DFT results

Task: estimate the SevenNet-l3i5 (machine-learned potential) result for a RhPd8(110) slab (space group #139) (film 11.6 angstroms in thickness).
Answer: surface energy per unit area 1.13 J m⁻²

Q: What does MS-PBEl give for a ScPd2In2(0001) slab (space group #164) (film 10.9 angstroms in thickness)?
A: The electronic density of states near the Fermi level (within about 0.2 eV) is 0.315 states/eV per atom.

Q: What does BLYP give for the neutral Si vacancy (next to 4 Si) in a sheet of Si2Se (Se-rich environment, 24 atoms per supercell) (remark: doubtful: it includes the strain energy of another functional's geometry)?
A: The E_f is 1.51 eV.

Task: estimate the HSE06 result for a film with its surfaces parallel to the (101) planes of Pt3Ga (ca. 9 Å thick, outermost platinum exchanged for nickel).
Answer: total magnetic moment per atom 0.27 μB/atom